When an interstitial tantalum atom in sapphire (Al2O3) (charge +2, spin 1/2, about Ci symmetry, nucleus: Al with 6 O at 1.77 to 2.22 Å, 2.33 Å from the atom with the most spin, mean of 2 alike) is calculated with HSE (remark: this charge is never the stable one; the isotropic part lacks core polarization), the aluminum-27 A-tensor principal value closest to zero is -24.6 MHz, the intermediate-magnitude principal value of the ²⁷Al hyperfine tensor is -25.6 MHz and the largest-magnitude principal component of A(²⁷Al) is -27.2 MHz. We ran HSE on a sulfur atom occupying a nitrogen lattice site next to a carbon atom occupying a nitrogen lattice site in aluminum nitride AlN (charge +1, spin 1/2, about Cs symmetry, nucleus: Al with 3 N at 1.87 to 1.89 Å and 1 C at 2.03 Å, 2.03 Å from the atom with the most spin) (remark: the isotropic part lacks core polarization) and found that its aluminum-27 A-tensor principal value closest to zero is 30.2 MHz, its intermediate-magnitude principal value of the ²⁷Al hyperfine tensor is 30.9 MHz and its largest-magnitude principal component of A(²⁷Al) is 76.9 MHz.